Al$_{2}$NP in #160, -2.25% [0001] uniaxial strain by PBE -> lowest zone-center optical phonon frequency (negative if imaginary) 147.9 cm⁻¹
S$_{4}$Se$_{4}$SiSn$_{3}$ in #164 by r²SCAN+D3(BJ) -> volume 23 Å3/atom